First-principles data

DFT-LDA predicts that the neutral germanium vacancy (V_Ge) (site 4 of 4) in CGe4Si4Sn [Cm, no. 8] (30-atom supercell) has a DOS within ~0.4 eV of EF of 0.268 states/eV per atom. DFT (PBE) predicts that orthorhombic Ba2Cu3O7Y has a DOS within ~0.4 eV of EF of 0.332 states/eV per atom. DFT (PBEsol) gives silicon-site indium (In_Si) (site 3 of 8) in GeSi4Sn [Cm, no. 8] (1 in every 24 substituted) (remark: doubtful) a DOS within ~0.4 eV of EF of 0.105 states/eV per atom. DFT (PBEsol) gives CuLa2O4 [Fmmm, no. 69] a DOS within ~0.4 eV of EF of 0.173 states/eV per atom. DFT (PBEsol) gives nitrogen-site carbon (C_N) (next to 1 Ti and 5 Zr) in N5Ti3Zr2 [I4/mmm, no. 139] (20% C-doped) a DOS within ~0.4 eV of EF of 0.378 states/eV per atom. DFT-LDA gives C3MoSi2 [P3m1, no. 156] a DOS within ~0.4 eV of EF of 0.300 states/eV per atom. DFT (PBEsol) gives AlAsGaN [P3m1, no. 156] a DOS within ~0.4 eV of EF of 0.087 states/eV per atom. DFT (PBEsol) predicts that CCrS [Pmn2_1, no. 31] has a DOS within ~0.4 eV of EF of 0.633 states/eV per atom. DFT (r2SCAN) gives a 2D sheet of S2V a DOS within ~0.4 eV of EF of 0.394 states/eV per atom, a spin polarisation near the Fermi level of 3.32 % and a largest on-site spin moment of 0.697 Bohr magnetons. optB88-vdW gives lithium-site platinum (Pt_Li) (site 1 of 2) in Li2NbO6Os [R3, no. 146] (1 in every 8 substituted) (remark: doubtful) a DOS within ~0.4 eV of EF of 0.515 states/eV per atom. DFT (PBE) predicts that platinum-site cobalt (Co_Pt) in FeMnNiPt [Pmm2, no. 25] (1 in every 8 substituted) (remark: doubtful) has a DOS within ~0.4 eV of EF of 0.985 states/eV per atom, a spin polarisation near the Fermi level of -1.04 %, a net spin magnetic moment per cell of 1.13 Bohr magnetons and a largest on-site spin moment of 3.443 Bohr magnetons. DFT (PBE) gives the neutral sulfur vacancy (V_S) in Cd2SSe [R-3m, no. 166] (28-atom supercell) a DOS within ~0.4 eV of EF of 0.125 states/eV per atom. DFT (r2SCAN) gives L10 CuPd (remark: doubtful) a DOS within ~0.4 eV of EF of 0.600 states/eV per atom. DFT (PBEsol) predicts that Pt3Si4Ti [Pm, no. 6] has a DOS within ~0.4 eV of EF of 0.508 states/eV per atom. DFT (PBEsol) gives neutral zirconium on the titanium site (Zr_Ti) in Si2TiZr [Pmn2_1, no. 31] (32-atom supercell) a DOS within ~0.4 eV of EF of 0.354 states/eV per atom. rSCAN predicts that Hf2CSn MAX phase [P63/mmc] has a DOS within ~0.4 eV of EF of 0.336 states/eV per atom. DFT (r2SCAN) gives CuNiO4 [Imma, no. 74] (remark: doubtful) a DOS within ~0.4 eV of EF of 0.349 states/eV per atom and a spin polarisation near the Fermi level of 79.81 %. LAK predicts that a neutral Pd-on-Pt antisite in PtPdSi2 [Pmn21] (32-atom cell) has a DOS within ~0.4 eV of EF of 0.262 states/eV per atom. DFT (PBEsol) gives HfTi2N3 [I4/mmm] a DOS within ~0.4 eV of EF of 0.379 states/eV per atom. DFT (PBEsol) gives Ir2NbO8V [Pmmm, no. 47] a DOS within ~0.4 eV of EF of 0.431 states/eV per atom, a spin polarisation near the Fermi level of 27.17 % and a largest on-site spin moment of 0.650 Bohr magnetons. DFT (PBEsol) gives neutral titanium on the hafnium site (Ti_Hf) in Hf3N4Ti [Pm-3m, no. 221] (32-atom supercell) a DOS within ~0.4 eV of EF of 0.361 states/eV per atom. DFT (PBE) gives neutral sulfur on the vanadium site (S_V) in S2Se2VW [P3m1, no. 156] (24-atom supercell) a DOS within ~0.4 eV of EF of 0.275 states/eV per atom, a net spin magnetic moment per cell of 0.000 Bohr magnetons and a largest on-site spin moment of 0.000 Bohr magnetons. DFT (r2SCAN) gives AcN [P6_3mc, no. 186] a DOS within ~0.4 eV of EF of 0.046 states/eV per atom. DFT (r2SCAN) gives the neutral sulfur vacancy (Vac_S) (site 3 of 3) in S3SeVW [P3m1, no. 156] (24-atom supercell) a DOS within ~0.4 eV of EF of 0.253 states/eV per atom.